Calculated properties

the gas-phase ion-pair formation e⁻ + GaMe2(SH) → GaMe2⁺ + SH⁻ + e⁻ | PBE0-D3(BJ)//ωB97X-D3(BJ) (remark: not checked against measurements) | 0 K thermochemical limit for the reaction: 7.49 eV
polar orthorhombic (Pca21) Hf0.5Zr0.5O2 with Si on 6.25% of the cation sites, clamped to the polar phase's (001) plane at +2% biaxial strain, in its own lowest orientation, one quasi-random Hf15Zr15Si2O64 cell | r2SCAN+rVV10 (remark: not checked against measurements) | energy relative to the monoclinic film: 50.7 meV per formula unit
insertion reaction MoO2I2 + SiF2 → MoO2(SiF2I)I in the gas phase | PBE0-D3(BJ)//ωB97X-D3(BJ) (remark: the same calculation in ωB97M-V missed its lab check on transition metals' reaction enthalpies; a species has a lower, rearranged form) | 298 K reaction enthalpy: -99.6 kJ/mol
unpassivated a-Al2O3 slab without adsorbates, reaction O-[C4H12NSi]* + HfCl4 → O-HfCl3* + [C4H12NSi]Cl* at a full inhibitor layer of (dimethylamino)trimethylsilane (bound by SiMe3(NMe2) → SiC4H12N* + CH3*; 0.9 per nm²), in-plane cell area 1.11 nm², pressure of the gas 10 Pa | transition-state theory on rev-vdW-DF2//r2SCAN+rVV10 (remark: not checked against measurements; from a constrained structure, not a true saddle; one patch of a glass that a learned potential made; with estimated vibrations) | log10 of the surface reaction rate constant relative to the adsorbed state, k in s⁻¹, T = 250 °C: -10.1